Simulation summary

Q: What does DD-r2SCAN + one-dimensional multiphonon theory with HSE06 coupling give for Mg on Zn's site next to a vacancy of In in InGaZnO4 (P2/m) (with its cations ordered, on the In site with 6 O neighbours at a mean 2.19 Å, net spin 1 μB at charge -2 and 0 μB at charge -3) (remark: the same atoms are lower as another defect; the pair isn't bound at some charges; from an extrapolated curve; other routes probably dominate; such values missed their lab check badly, and real capture can be far faster)?
A: The direct multiphonon capture cross-section at 300 K (hole capture at charge -3) is 1.1e-16 cm².

Q: What does LAK on r2SCAN geometries give for an O atom (bonded to 2 In and 1 Ga; 3.26 Å from the defect) at an O vacancy (charge 0; the missing O was bonded to 1 In, 1 Ga and 2 Zn; nearest metals In at 1.5 Å, Zn at 1.8 Å, Ga at 2.0 Å, Zn at 2.5 Å and Ga at 3.6 Å) in a-In–Ga–Zn–O with cation ratio In:Ga:Zn = 1:3:2 (remark: such values missed their lab check; a learned potential made the glass)?
A: The quadrupole coupling C_Q of ¹⁷O is 4.59 MHz.

Q: What does PBE0-D3(BJ) on r2SCAN+rVV10 geometries give for one Ne atom in ZnSnO₃ in non-crystalline form (remark: not checked against measurements; a learned potential made the glass; in some cells the energy may include a settling of the glass, or a lower site may be missing, or the gas only turns or shifts at the saddle)?
A: The barrier to diffusion (highest point of the easiest path through the glass, relative to the lowest site, median over 3 cells) is 1.70 eV.

Q: What does HSE06-D3(BJ)//r2SCAN+rVV10 give for the etch step (*Si)3CH + CH3(g) → (*Si)3C• + CH4(g) (CH3• taking H) on 4H-SiC(0001̄) with a single hydrogen atom chemisorbed on each first-layer C atom (cell area 0.98 nm²) (remark: on the hexagonally stacked one of this polytype's two terraces)?
A: The calculated gap of the thin slab with its surface states (before the step) is 3.52 eV, the highest occupied level of the slab (before the step, relative to vacuum) is -4.45 eV, the lowest unoccupied level of the slab (before the step, relative to vacuum) is -0.93 eV, the calculated gap of the thin slab with its surface states (at the transition state) is 2.24 eV, the calculated gap of the thin slab with its surface states (after the step, with any gaseous product gone) is 1.85 eV and the highest occupied level of the slab (after the step, with any gaseous product gone, relative to vacuum) is -4.57 eV.

Q: What does TASK give for P-for-In substitution near the interface of pseudomorphic In₀.₅Ga₀.₅As on InP(001) (distance into InP from interface 1: 1.0 Å, first coordination shell of 2 As and 2 P) (remark: one site in one model; the same calculation in HSE06 missed its lab check)?
A: The transition level above valence band of In0.5Ga0.5As (+2/+1) is 0.38 eV and the transition level above valence band of In0.5Ga0.5As (+1/0) is 0.55 eV.

Task: estimate the DD-PBE0 on HSE06 geometries result for a boron–titanium defect pair (B_Mg–Ti_Mg) in rock-salt magnesium oxide (charge +2, spin 1/2, about C1 symmetry, nucleus: O with 1 Ti at 2.01 Å and 4 Mg at 2.02 to 2.11 Å, 2.01 Å from the atom with the most spin).
Answer: isotropic ¹⁷O hyperfine coupling a 2.07 MHz, axial ¹⁷O hyperfine coupling b (A∥ = a + 2b) -3.33 MHz, quadrupole coupling eQVzz/h of ¹⁷O -1.01 MHz and net spin on the atom (in its Voronoi cell) 0.019 electrons

Q: What does one-shot HSE06 on r2SCAN+rVV10 orbitals and geometries give for an isolated slab of 8 cation layers cleaved from bulk Fm-3m fluorite CeO₂ parallel to (110) (with 2 adsorbed HCl per face in a 42 Å² surface unit cell) (remark: not checked against measurements)?
A: The surface energy (mean of both faces, relative to the crystal and free HCl at 0 K) is -0.08 J/m², the energy relative to the bulk cubic (fluorite, Fm-3m) phase and free HCl at 0 K is -25.6 meV per cation and the energy change from the bare film (per HCl taken up, negative if favorable) is -1.613 eV.

Q: What does HSE06 on r2SCAN geometries give for a Zn atom (neighbours O at 1.91, 1.95 and 2.02 Å; H at 1.78 Å; nearest metal Zn at 2.95 Å; 1.78 Å from the defect) at an O vacancy holding two H (charge 0; as two H on metals; the missing O was bonded to 4 Zn; nearest metals Zn at 1.6 Å, Zn at 2.1 Å, Zn at 2.1 Å, Zn at 2.7 Å and Zn at 3.5 Å) in non-crystalline Ga-Zn oxide of metal composition Ga:Zn = 1:5 (remark: such values missed their lab check; a learned potential made the glass; includes a lasting rearrangement of the glass)?
A: The quadrupole coupling C_Q of ⁶⁷Zn is -18.7 MHz and the field-gradient asymmetry η is 0.55.

Q: What does r2SCAN give for a lithium–sulfur defect pair (Li_Ga–S_N) in wurtzite gallium nitride (#186) (μ_tot(q = 0) = 1 μB, μ_tot(q = -1) = 0 μB) (remark: such barriers missed their lab check, and real ones can be far lower)?
A: The classical capture barrier from the configuration-coordinate curves (electron capture at charge 0) is 0.74 eV.

Task: estimate the r2SCAN result for polar orthorhombic Hf₀.₅Zr₀.₅O₂ (space group 29) with cation-site Sr at 3.12% and compensating O vacancies on 1.56% of the O sublattice ((111) film, 0% biaxial strain, one Zr₁₆Hf₁₅SrO₆₃ SQS, lowest-barrier unconstrained switching path found, 32 f.u.) (remark: not checked against measurements).
Answer: switching barrier 46.9 meV per formula unit

Task: estimate the r2SCAN on HSE06 geometries result for a titanium–zirconium defect pair (Ti_Hf–Zr_Hf) in monoclinic hafnium oxide (-2 charge state, S = 1, near-C1 symmetry).
Answer: net spin on all the Hf atoms 0.16 electrons, net spin on all the O atoms 0.29 electrons, net spin on all the Ti atoms 1.51 electrons and net spin on all the Zr atoms 0.03 electrons

Q: What does HSE06 on r2SCAN geometries give for an O atom (bonded to 3 Ga; 2.95 Å from the defect) at interstitial H (charge -1; as H on metal; nearest metals Ga at 1.5 Å, Zn at 2.2 Å, Ga at 2.7 Å, Ga at 3.0 Å and Ga at 3.3 Å) in amorphous Ga-Zn oxide (Ga:Zn = 5:1) (remark: such values missed their lab check; a learned potential made the glass; usually not the lowest form at this charge; includes a lasting rearrangement of the glass)?
A: The quadrupole coupling C_Q of ¹⁷O is 4.87 MHz.

Task: estimate the CCSD(T)//ωB97X-D3(BJ) result for the gas-phase formation of SiH(CH₃)(NH₂)₂ and CH₄ from SiH(CH₃)₂(NH₂) and NH₃ by protonolysis.
Answer: reaction enthalpy at 298 K -66.1 kJ/mol

Task: estimate the r2SCAN+rVV10 result for a free-standing (1̄11) slab of monoclinic (P21/c) Hf₀.₅Zr₀.₅O₂ with 6 cation layers (Hf and Zr in alternate planes, bare, doped with 1 La for Hf and 1 F for O per 44 Å² cell, dopants in the outermost cation layer) (remark: not checked against measurements).
Answer: mean effective coordination number of La 5.9, mean bond length of La 2.391 Å, mean Bader charge of La 2.17 e, mean number of cations bound to F 2, mean bond length of F 2.180 Å and mean Bader charge of F -0.78 e

Q: What does PBEsol give for perovskite-phase BaTiO₃ with La occupying 4 of the Ba sites and Sc occupying 4 of the Ti sites in 8 formula units (one SQS, stress-free, space group Cc) (remark: not checked against measurements)?
A: The lowest zone-center optical phonon (40-atom cell, no LO-TO splitting) is 52 cm-1 and the highest zone-center optical phonon (40-atom cell, no LO-TO splitting) is 756 cm-1.

Task: estimate the transition-state theory on r2SCAN+rVV10 result for a single W adatom on Cu(111) with Sb in a quarter of its top layer (remark: not checked against measurements; the adatom is metastable, as it's lower once it enters or rearranges the surface; functionals disagree on its spin; the added element's arrangement is assumed; the prefactor is assumed, and may be tenfold off).
Answer: rate per path of exchange with a surface atom (25 °C) 1.8 s⁻¹, rate per path of exchange with a surface atom (100 °C) 550 s⁻¹, rate per path of exchange with a surface atom (250 °C) 370000 s⁻¹ and rate per path of exchange with a surface atom (400 °C) 1.4e+07 s⁻¹